When Pt2 S3 Se3 Sn1 (P3m1) is calculated with rVV10, the calculated electronic band gap is 0.20 eV.
When Ba2 O8 Sr1 V2 (R$\bar{3}$m) is calculated with hybrid DFT (HSE06), the calculated electronic band gap is 5.45 eV.
We ran HISS on Co1 Cu4 Pd1 Zn6 (I4/mmm) and found that its calculated electronic band gap is 0.00 eV.
We ran hybrid DFT (HSE06) on η-AuSn$_{4}$ (Ccce) and found that its calculated electronic band gap is 0.00 eV.
When Ge2 La1 Ru1 (P2$_{1}$/m) is calculated with DFT (r2SCAN), the calculated electronic band gap is 0.00 eV.
We ran hybrid DFT (HSE06) on Wadsley–Roth Nb$_{12}$WO$_{33}$ and found that its calculated electronic band gap is 3.51 eV.
We ran BLYP on D1a TiCu$_{4}$ (+3% biaxial strain in the (001) plane) and found that its calculated electronic band gap is 0.00 eV.
We ran DFT (r2SCAN) on I5 Li1 Na4 (R$\bar{3}$m) (-1% biaxial strain in the (11-20) plane) and found that its calculated electronic band gap is 4.56 eV.
We ran PBEsol+SOC on Al2 C2 Cr3 Nb1 (P3m1) and found that its calculated electronic band gap is 0.00 eV.
When Dy1 Pb1 Pt1 (F$\bar{4}$3m) is calculated with PBEsol+SOC (remark: not the ground state), the calculated electronic band gap is 0.00 eV.
We ran BLYP on K2SiS3 (C2/m) and found that its calculated electronic band gap is 2.78 eV.
We ran DFT (LDA) on Cd2 Se5 Zn3 (I$\bar{4}$m2) (+3.6% biaxial strain in the (001) plane, other dimensions held) and found that its calculated electronic band gap is 0.52 eV.
We ran DFT (PBEsol) on Al1 Co6 Sn5 (Cmmm) and found that its calculated electronic band gap is 0.00 eV.
When MgCd2ZnSe4 (P-42m) is calculated with AM05, the calculated electronic band gap is 1.29 eV.
We ran DFT (r2SCAN) on Ba1 Nb4 O12 Sr1 (P2/m) and found that its calculated electronic band gap is 3.08 eV. In experiments on Ba0.5Sr0.5Nb2O6 (alloy, P4bm), the optical gap is 3.4 eV (indirect, with tail to 2.6 eV, photoelectrolysis quantum efficiency).
When S5 Te3 Zr4 (Pm) (on the lattice of Pt4S5Te3) is calculated with HSE06+D3(BJ), the calculated electronic band gap is 0.00 eV.